Calculated properties

When cadmoselite (CdSe) is calculated with HSE03, the theoretical E_gap is 1.30 eV. When it is measured, the band gap is 1.74 eV (α, 298 K).

We ran AM05 on γ-CMo and found that its theoretical E_gap is 0.00 eV. In the lab, CMo (phase not stated) shows a band gap of 0 eV (a metal, no gap).

We ran r2SCAN+rVV10 on the (0001) surface of beta-MoSi2 (P6222) (11.0 Å film) and found that its theoretical E_gap is 0.00 eV.

When the (1 0 0) surface plane of monoclinic S2Se5Sn7 (C2/m) (slab thickness = 8.4 Å) is calculated with DFT-PBE, the theoretical E_gap is 0.00 eV.

We ran DFT-PBEsol on the (11-20) surface plane of rhombohedral CdHg4S5 (R3m) (slab thickness = 6.2 Å) and found that its theoretical E_gap is 0.99 eV.

We ran DFT-PBE on orthorhombic Al2CeLaSi2 (Imm2) and found that its theoretical E_gap is 0.00 eV.

When the (0001) surface plane of α-quartz GeO2 (P3_121) (slab thickness = 13.3 Å) is calculated with DFT-HSE06, the theoretical E_gap is 5.18 eV. In experiments on bulk GeO2 (hexagonal, quartz type, P3121), the band gap is 6.6 eV.

We ran PW91 on the (1 0 0) surface plane of orthorhombic GePt2Si (Pmn2_1) (slab thickness = 9.1 Å) and found that its theoretical E_gap is 0.00 eV.